| Crystal | Space group | Case | Method | E_vac − EF [eV] |
|---|---|---|---|---|
| ZrTiTe4 | P2/m | two-dimensional (2D) nanosheet, 1L | PBE+D3(BJ) | 4.8 |
| WMo2C3(11-20) | P-6m2 | 4.3 Å thick film | r²SCAN | 4.3 |